Simulation summary

Al<sub>3</sub>RuZr<sub>2</sub> (space group P6<sub>3</sub>/mmc) | r2SCAN | interband contribution to ε<sub>2</sub> at 0.5 eV: 50 | interband contribution to ε<sub>2</sub> at 0.75 eV: 38 | interband contribution to ε<sub>2</sub> at 1 eV: 35 | interband contribution to ε<sub>2</sub> at 1.25 eV: 30 | interband contribution to ε<sub>2</sub> at 1.5 eV: 34 | interband contribution to ε<sub>2</sub> at 2 eV: 22
Br<sub>6</sub>CsNiSc (space group P312) | HSE06 | calculated bandgap energy: 3.78 eV
YOS (space group Cmce) | r2SCAN | bulk elastic modulus: 109 GPa
CrO<sub>4</sub>Rb<sub>2</sub> (space group Pnma) | r2SCAN | 44 component of the elastic stiffness tensor in Voigt notation: 10.1 GPa | 55 component of the elastic stiffness tensor in Voigt notation: 16.3 GPa | 66 component of the elastic stiffness tensor in Voigt notation: 14.4 GPa
Na3Er2PuS6 (space group C2/m) | r²SCAN shifted to the HSE06 gap | refractive index n for 589 nm light polarised almost normal to the a–b plane: 2.10 | RI at 589 nm (vibration direction 5° from a): 2.27 | n (λ = 589 nm, E at 3° to b): 2.27
Pd2BiTe (space group P-6m2) | r2SCAN | volume per atom: 22.2 Å³/atom
As<sub>2</sub>Co<sub>2</sub>CuO<sub>8</sub> (space group P-1) | r²SCAN+U | energy above the hull (EAH): 0.0 meV/atom | ρ<sub>calc</sub>: 4.87 g cm⁻³
NOTe<sub>2</sub>Y<sub>3</sub> (space group Pnma) | HSE06 | calculated bandgap energy: 1.79 eV
AgS<sub>4</sub>TaTl<sub>2</sub> (space group P2<sub>1</sub>/c) | r²SCAN+rVV10 | ⟨V<sub>Bader</sub>⟩(Tl): 29.4 Å^3 | ⟨V<sub>Bader</sub>⟩(Ag): 21.4 Å^3 | ⟨V<sub>Bader</sub>⟩(Ta): 14.2 Å^3 | ⟨V<sub>Bader</sub>⟩(S): 28.3 Å^3
Ag<sub>3</sub>FO (space group C2/m) | r2SCAN | bulk resistivity times mean free path along the axis where the product is largest: 378 ×10⁻¹⁶ Ω m²
N<sub>2</sub>Sc<sub>4</sub>Se<sub>3</sub> (space group C2/m) | r²SCAN shifted to the HSE06 gap | RI at 589 nm (51° from the c axis): 2.80 | RI at 589 nm (vibration direction 13° from a): 2.92 | b-axis refractive index at 589 nm: 2.97
B<sub>6</sub>Bi<sub>3</sub>O<sub>14</sub> (space group P1) | r2SCAN | electron DOS effective mass: 3.8 m_0 | effective density of states for electrons at T = 300 K: 1.9e+20 cm⁻³ | spacing of the two lowest conduction bands in the spin channel of the CBM: 3.79 eV | E<sub>CBM</sub>(opposite spin) − E<sub>CBM</sub>: 3.62 eV | valence-band hole effective mass: 2.5 m_0 | valence band DOS mass: 3.8 m_0
Fr<sub>2</sub>NaCmF<sub>6</sub> (space group Fm-3m) | r2SCAN | energy above the hull (EAH): 0.0 meV/atom | ρ<sub>calc</sub>: 6.94 g cm⁻³ | net magnetisation: 7 μB per formula unit | formation enthalpy with spin-orbit coupling: -3.423 eV per atom
FeNb<sub>5</sub>Ta<sub>2</sub> (space group Pbam) | r2SCAN | calculated electronic band gap E<sub>g</sub> with SOC included: 0.00 eV
AgCoF<sub>4</sub> (space group C2/m) | HSE06 | magnitude of the largest Co magnetic moment within atomic spheres: 3.12 Bohr magnetons | magnitude of the largest F magnetic moment within atomic spheres: 0.18 Bohr magnetons
Br<sub>6</sub>CuMnNa<sub>2</sub> (space group P1) | r²SCAN+U+rVV10 | total magnetic moment per atom: 0.40 Bohr magnetons per atom
C15 Os<sub>2</sub>Pr | r2SCAN | ε<sub>1</sub> at 633 nm: -21 | imaginary permittivity ε″ at 633 nm: 37
Ge<sub>4</sub>Hf<sub>2</sub>Mn<sub>3</sub> (space group Fmmm) | r2SCAN | total magnetic moment per atom: 0.65 Bohr magnetons per atom
InRh<sub>2</sub>Y (space group P4/mmm) | r2SCAN | unscreened Drude plasma frequency ħω_p: 3.57 eV | lowest principal unscreened plasma frequency: 2.65 eV | lowest bulk plasmon energy: 11.94 eV | plasmonic quality factor −ε<sub>1</sub>/ε<sub>2</sub> at 633 nm: 0.24 | solar absorptivity of the opaque material: 45 % | daylight transmission at 10 nm thickness: 35 %
HfRu<sub>2</sub>Sc<sub>2</sub> (space group Cmmm) | r2SCAN | number of 3d electrons per scandium atom in filled states: 1.8 | occupied Sc 3d band center relative to the Fermi level: -1.75 eV | number of 5d electrons per hafnium atom in filled states: 2.9 | occupied Hf 5d band center relative to the Fermi level: -2.88 eV | number of 4d electrons per ruthenium atom in filled states: 7.5 | occupied Ru 4d band center relative to the Fermi level: -2.43 eV
Cl<sub>4</sub>FeI<sub>3</sub> (space group Imm2) | r²SCAN+U+rVV10 | formation energy per atom: -0.47 eV per atom
Ca4As2Te (space group Fd-3m) | r²SCAN+rVV10 | distance between the nearest calcium and arsenic atoms: 2.92 Å | distance between the nearest calcium and tellurium atoms: 3.08 Å
Al<sub>3</sub>CaLaO<sub>7</sub> (space group Cmm2) | r2SCAN | number of 5d electrons per lanthanum atom in filled states: 1.1 | lanthanum 5d band centre (filled states only, valence band top at zero): -2.07 eV | number of 4f electrons per lanthanum atom in filled states: 0.2 | lanthanum 4f band centre (filled states only, valence band top at zero): -1.29 eV | number of 3p electrons per aluminum atom in filled states: 0.7 | aluminum 3p band centre (filled states only, valence band top at zero): -2.83 eV
AuLaO<sub>2</sub> (space group Immm) | r2SCAN | ⟨V<sub>Bader</sub>⟩(La): 19.4 Å^3 | ⟨V<sub>Bader</sub>⟩(Au): 27.0 Å^3 | ⟨V<sub>Bader</sub>⟩(O): 14.2 Å^3
MnPSe<sub>3</sub> (space group C2/m) | r²SCAN+rVV10 | formation energy per atom: -0.50 eV per atom
anti-bixbyite N<sub>2</sub>Zn<sub>3</sub> | r2SCAN | first-order pressure coefficient of the electronic gap: 22.6 meV/GPa | calculated ∂E<sub>g</sub>/∂(ln V): -3.44 eV | calculated dE_g^dir/d ln V: -3.44 eV | bulk modulus of elasticity: 152 GPa
KNa<sub>2</sub>O<sub>2</sub>Pt (space group Pnnm) | r2SCAN | Pt spin moment magnitude (with SOC): 0.33 Bohr magnetons | O spin moment magnitude (with SOC): 0.17 Bohr magnetons
GeP<sub>3</sub>Sc<sub>8</sub>Te<sub>4</sub> (space group R-3m) | r2SCAN | reflectivity for light of wavelength 450 nm: 33 % | reflectivity for light of wavelength 550 nm: 34 % | reflectivity for light of wavelength 633 nm: 38 % | reflectivity for light of wavelength 650 nm: 38 %
La2Si3O9 (space group C2/m) | r2SCAN | bulk modulus divided by modulus of rigidity: 2.03 | longitudinal elastic wave velocity (v<sub>l</sub>): 7.24 km s⁻¹ | shear sound velocity: 3.95 km s⁻¹ | Debye-averaged speed of sound: 4.41 km s⁻¹ | θ<sub>D</sub>: 586 K | κ<sub>min</sub>: 1.7 W m-1 K-1
AlAu<sub>5</sub>Sc<sub>4</sub> (space group P4/mmm) | r2SCAN | PDOS(E<sub>F</sub>) of scandium 3d orbitals per eV per atom of Sc: 0.82 | PDOS(E<sub>F</sub>) of gold 5d orbitals per eV per atom of Au: 0.10 | PDOS(E<sub>F</sub>) of aluminum 3p orbitals per eV per atom of Al: 0.42
ClCuPSm (space group R-3m) | r²SCAN+rVV10 | electron eff. mass (ab plane): 0.59 m_0 | electron mass parallel to the c-axis: 1.0 m_0
Ca3EuBi2O (space group I4mm) | r²SCAN+rVV10 | energy separation to the next valence band of the same spin: 0.00 eV